## BaRhZnIn [R3m]
DFT (r2SCAN) results
optical reflectivity R at 450 nm: 56 %
optical reflectivity R at 550 nm: 61 %
optical reflectivity R at 633 nm: 66 %
optical reflectivity R at 650 nm: 66 %

## MgSc5N6 [C2/m]
DFT (r2SCAN) results
optical reflectivity R at 450 nm: 26 %
optical reflectivity R at 550 nm: 25 %
optical reflectivity R at 633 nm: 18 %
optical reflectivity R at 650 nm: 16 %